Simulation summary

At the r2SCAN+SOC level, a neutral Ti vacancy in TiTaNi2Si2 in Amm2 (24-atom cell, from the pure elements) (remark: doubtful: it includes the strain energy of another functional's geometry) shows a formation energy of 2.93 eV.
At the r²SCAN level, a ZnAu2PtSc4(11-20) slab in R-3m (slab thickness = 4.7 Å) shows a vacuum work function of 3.72 eV.
At the GGA-PBEsol level, LuYCsBr7 in Amm2 shows an effective mass of electrons of 0.85 m_0.
At the N12 level, the neutral Zr vacancy (V(Zr)) (14-fold site) in InZr2 in P63/mmc (36-atom supercell, Zr-rich conditions) (remark: doubtful: it includes the strain energy of another functional's geometry) shows a formation energy of 2.18 eV.
At the r2SCAN+D3(BJ) level, Al incorporated on the Si sublattice (Al(Si)) in 1T-SiTe2 (4.17% Al substitution) shows an electronic density of states near the Fermi level (within about 0.4 eV) of 0.433 states/eV per atom.
At the GGA-PBEsol level, Ir2TiScLa in I-4m2 shows a ΔE_f of -0.72 eV/atom.
At the HSE06 level, a (10-10) film of Hf3RhPd2Al3 (about 12 Å thick (on the ordered crystal's own axes), with Pt for the outermost Pd) shows a calculated bandgap energy of 0.00 eV.
According to HSE06, La incorporated on the Ca sublattice (La(Ca)) in CaBa2SeO6 in Fm-3m (substituted fraction x = 1/4) has a calculated largest gap near E_F of 2.807 eV and a calculated highest occupied to lowest unoccupied eigenvalue gap of 0.000 eV.
According to GGA-PBEsol, a neutral native Cl interstitial (Cl(i)) in Na2H4AlO4Cl in P4/nmm (48-atom cell, μ_i = μ_i(pure element)) has a formation energy of 1.90 eV.
According to GGA-PBEsol, the (10-10) surface of Sr2PtSn6 in P-3m1 (11.6 Å film) has a vacuum work function of 3.26 eV.
According to GGA-PBEsol, an AlGa2N2P(100) slab in Imm2 (slab thickness = 6.8 Å) has an electron affinity of 3.77 eV.
At the PET-OMat-S (machine-learned potential) level, NiRuGe4 in I4/mcm shows an elastic stiffness constant C44 of 22.21 GPa and a Hill-averaged Poisson ratio of 0.335.
At the optB88-vdW level, Ta substituting for Nb in NbVSb4 in Cm (1 in 6) shows an electronic density of states near the Fermi level (within about 0.4 eV) of 0.352 states/eV per atom.
According to r2SCAN+rVV10, an AlMn2Si(100) slab in I4/mmm (slab thickness = 5.6 Å) has a calculated bandgap energy of 0.00 eV.
At the r²SCAN level, an Al5Co6Nb(010) slab in Cmmm (slab thickness = 6.1 Å) shows a calculated bandgap energy of 0.00 eV.
According to HSE06, Zr incorporated on the In sublattice (Zr(In)) in hexagonal InGdO3 (substituted fraction x = 1/6) (remark: doubtful) has a M_tot per cell of 42 Bohr magnetons and a largest local magnetic moment (spin contribution) of 6.844 Bohr magnetons.